GeIrNi₇Si₇ [Pm, No. 6] was studied in LDA (remark: doubtful: it includes the strain energy of another functional's geometry), where its enthalpy of formation equals -0.59 eV/atom. A (001)-oriented surface of Ag₂O₄Se [Fddd, No. 70] (9.4 Å film) was studied in MACE-MPA-0 (machine-learned potential), where its surface energy equals 0.33 J m⁻². Within rVV10, a neutral Sb vacancy defect (site 5 of 7) in Ga₆InSb₇ [P1, No. 1] (28-atom cell, from the pure elements) (remark: doubtful: it includes the strain energy of another functional's geometry) is found to have a defect formation energy of 1.90 eV. AuK₂Sb [Cmcm, No. 63] was studied in HSE, where its calculated max. energy gap near E_F equals 1.457 eV and its calculated occupied-unoccupied gap equals 1.457 eV. Al₃PdRh₂Zr₃ [P6̄2m, No. 189] was studied in LDA, where its calculated bandgap energy equals 0.00 eV. Within HSE06+D3(BJ), VPt3S2Se6 [Pm] is found to have a DOS within ~0.4 eV of E_F of 0.222 states/eV per atom, a spin polarization near E_F of 19.07 % and a max. atomic spin moment m_s of 1.804 μB. Within HSE, a (110)-oriented surface of Ag₂W₅ [C2/m, No. 12] (4.4 Å film) is found to have a workfunction of 4.37 eV. A (100)-oriented surface of Cl₂SiSr₃ [Immm, No. 71] (12.2 Å film) was studied in HISS (remark: doubtful: it includes the strain energy of another functional's geometry), where its surface energy equals 0.42 J m⁻².